Simulation summary

monoclinic Mg3Pt4Zn in C2/m, In_Mg (next to 8 Pt and 4 Zn), 1 in 12 | PBEsol (remark: doubtful) | density of states within about 0.4 eV of the Fermi energy: 0.252 states/eV per atom
IrSn4, (100)-oriented film, about 13 Å thick, with Ge for the outermost Sn | r2SCAN | computed bandgap energy: 0.0 eV
monoclinic In7As5Sb2 in Cm, V_In^0 (site 4 of 7), 42-atom cell, from the pure elements | vdW-DF2 (remark: doubtful: it includes the strain energy of another functional's geometry) | defect formation enthalpy ΔHf: -0.1 eV
(110)-oriented tetragonal PdZn8 surface in I4/mmm, 11.5 Å film | PBEsol | electron work function: 4.4 eV
monoclinic WReS4 in Cm, 2D slab, 2 layers | rev-vdW-DF2 | cleavage energy Ecl: 0.4 J/m2
orthorhombic Hf2TaGe6 in C222 | r2SCAN | lattice parameter a: 5.044 Å | b-axis length: 8.789 Å | lattice constant c: 6.901 Å | mass density: 10.57 g/cm³ | nearest-neighbor distance averaged over all atoms: 2.701 Å | minimum distance between any two atoms: 2.690 Å
(010)-oriented monoclinic YZrSe3 surface in P2_1/m, 3.8 Å film | HISS (remark: doubtful: this k-mesh is coarse for a metal) | electron affinity (EA): 3.9 eV
CdWSe4 in Pnc2 | PBEsol | E_form: -0.2 eV atom⁻¹